Relaxed structures from a DFT study of the aqueous cleavage of the Ga-N bond of GaCl2(H2O)-NH2 (a cluster model of GaN) by H3PO4; 3 further explicit waters

They can include metastable forms and fragments. Learned potentials proposed many of the starting structures.

An intermediate (2 Cl, 1 Ga, 13 H, 1 N, 8 O and 1 P atoms, singlet), relaxed in B3LYP-D4 in a continuum of water:
26
pbc="F F F"
O -1.121 -0.499 1.79
Ga 0.301 -1.336 0.532
Cl 0.74 -2.953 2.162
Cl -1.342 -2.592 -0.617
N 1.814 -2.004 -0.683
O 0.047 2.752 -0.702
P -0.811 1.422 -0.783
O 0.125 0.218 -0.661
O -1.334 1.533 -2.264
O -1.919 1.404 0.235
O 1.306 2.567 1.654
O -2.257 -0.765 -3.086
O 1.706 -0.13 1.532
H -1.811 -1.129 2.052
H 2.143 3.045 1.773
H 1.724 -1.611 -1.624
H 1.815 -3.023 -0.772
H -2.012 -1.368 -2.35
H 2.733 -1.728 -0.323
H -1.735 0.67 -2.615
H 1.527 0.845 1.582
H 0.745 2.842 2.398
H -3.226 -0.799 -3.126
H 0.544 2.812 0.161
H -1.577 0.254 1.292
H 1.873 -0.427 2.442

The reactants' complex (2 Cl, 1 Ga, 13 H, 1 N, 8 O and 1 P atoms, singlet), relaxed in B3LYP-D4 in a continuum of water:
26
pbc="F F F"
O 1.597 -1.045 -0.281
Ga 0.906 0.334 -1.64
Cl 1.762 -0.873 -3.43
Cl 2.724 1.699 -1.195
N -0.03 1.684 -2.877
O -1.941 -0.618 0.617
P -1.296 -1.455 1.704
O -0.963 -0.533 2.962
O -2.347 -2.487 2.32
O -0.096 -2.252 1.281
O -0.136 1.258 -0.087
O -0.817 -0.853 -1.756
O 1.015 1.225 2.376
H 0.923 -1.506 0.322
H 2.274 -0.666 0.302
H -0.376 2.495 -2.356
H -0.832 1.26 -3.352
H -3.213 -2.103 2.541
H -0.237 0.128 2.792
H 0.604 2.031 -3.602
H 0.401 1.355 0.739
H -0.911 0.711 0.206
H -0.631 -1.765 -2.029
H -1.334 -0.904 -0.898
H 1.903 0.837 2.438
H 1.052 2.041 2.901
